crystal	space group	theory	remark	highest Γ-point phonon frequency [cm^-1]
Nb₂PbO₆	C2/m	AM05	without LO-TO splitting	819
Rh₃Hf₂Sc	P4/mmm	HSE06 hybrid DFT	without LO-TO splitting	244